Ni (Fm$\bar{3}$m) (under (110)[1$\bar{1}$0] shear, all other stress components relaxed) was studied in GGA-PBEsol, where its magnetic moment (per 1-atom cell, at 17.5% shear strain) equals 0.61 μB, its magnetic moment (per 1-atom cell, at 19.2% shear strain) equals 0.60 μB and its magnetic moment (per 1-atom cell, at 21% shear strain) equals 0.59 μB.
Within GGA-PBEsol, Co (P63/mmc) (under a constant hydrostatic tension of 2 GPa, in tension along [2-1-10], other stresses relaxed, stress and strain counted from the hydrostatic state) is found to have a magnetic moment (per 2-atom cell, at 0% tensile strain) of 3.16 μB, a magnetic moment (per 2-atom cell, at 1% tensile strain) of 3.16 μB, a magnetic moment (per 2-atom cell, at 2.5% tensile strain) of 3.17 μB, a magnetic moment (per 2-atom cell, at 5% tensile strain) of 3.19 μB, a magnetic moment (per 2-atom cell, at 6.2% tensile strain) of 3.2 μB and a magnetic moment (per 2-atom cell, at 7.5% tensile strain) of 3.22 μB.
An ordered alloy with nitrogen at a site fraction x = 1/16 on the carbon sublattice of C (Fd$\bar{3}$m) (neutral C$_{15}$N supercell, space group R3m, (111)[11$\bar{2}$] shear, all other stress components relaxed) was studied in r²SCAN (remark: the cell distorts with no load, and only one orientation of that was followed), where its magnetic moment (per 16-atom cell, at 8.8% shear strain) equals 0.61 μB and its magnetic moment (per 16-atom cell, at 9.6% shear strain) equals 0.00 μB.